DFT results

Crystal, Symmetry, System, Theory, Result
Fe3Co4Ga, No. 123, (100)-oriented surface, r²SCAN, surface energy 2.50 J/m2
C16H15N3, P-1, -, r2SCAN+D4, shear modulus 4 GPa; Young's modulus 10 GPa
BaSr3Y2Os2O12, Pn-3, -, HSE, computed least direct gap 2.03 eV
cubic CsCaBr3, -, -, r2SCAN+rVV10, shear modulus 14 GPa; Young's modulus 35 GPa
NaBiO2, No. 15, -, r²SCAN, shear modulus 25 GPa; Young's modulus 64 GPa
V5Ga2C3, R-3m, -, r²SCAN, bulk modulus 204 GPa
La12Co6Pb, Im-3, -, r²SCAN, largest atomic moment 0.94 μB; magnetisation 0.01 T; size of the spin polarisation at Fermi level 1 %; lead of parallel spins over the best other order -17 meV per magnetic atom
Ca2Ta2O7, No. 227, -, r²SCAN, computed band gap 2.77 eV
Cs2TlAgF6, No. 225, -, "an optimally tuned hybrid (PBE-based, with a spin-orbit correction)", "computed excess of the least direct gap over the band gap, by the optimally tuned hybrid 0.00 eV"
Ag6AuIn, No. 187, -, r²SCAN, volume 17.8 Å³/atom
Cu2NiSiO5, No. 12, -, "r2SCAN+DMFT at 600 K, paramagnetic", paramagnet's largest lasting local moment along one axis by DMFT 1.89 μB
ZrRhSb, F-43m, -, r2SCAN+rVV10, formation energy -1.13 eV/atom